DFT results

r2SCAN run on L12 CoPt₃, point defect Zr_Co, site fraction 1/8 (remark: doubtful) finished: net spin magnetization integrated over the cell = 20.61 μ_B
MACE-MPA-0 (machine-learned potential) run on tetragonal ordered Ta₀.₅Nb₀.₅C (space group P4/nmm), (100) face, film thickness 6.3 Å finished: surface energy σ = 2.64 J/m2
HSE06 run on orthorhombic Ti₃Ru₄Al (space group Pmmm), point defect Fe_Ru (next to 4 Al and 4 Ti), site fraction 1/16 finished: energy of substitution = 2.24 eV
SevenNet-0 (machine-learned potential) run on tetragonal Ti₅GaSi₂ (space group I4/mcm), point defect V_Ga⁰, 32-atom supercell, elemental reference states finished: defect formation enthalpy ΔH_f = 2.88 eV
PBEsol run on trigonal TlGeVCl₆ (space group P312), neutral interstitial vanadium, 27-atom supercell, elemental reference states finished: defect formation enthalpy ΔH_f = 0.66 eV
MACE-MPA-0 (machine-learned potential) run on BaSr3Cu2As2O2 (space group Pm) finished: G_VRH = 30.61 GPa, modulus of elasticity (Hill average) = 77.11 GPa, maximum zone-centre vibrational frequency of the computational cell = 411.7 cm⁻¹, Ba₂CuAsO–Sr₂CuAsO mixing energy (P21/m endmembers as reference) = 18.38 meV atom⁻¹, Poisson's ratio (Voigt–Reuss–Hill average) = 0.260, longitudinal wave velocity of the polycrystalline aggregate = 4.234 km/s
WC run on InBi (space group Cmce) finished: density of states within about 0.4 eV of the Fermi energy = 0.572 states/eV per atom
r2SCAN run on Cs2FeNiC6N6 (space group Fm-3m), neutral Cs vacancy, 32-atom cell finished: net spin magnetization integrated over the cell = 5 μ_B, max. atomic spin moment m_s = 1.737 μ_B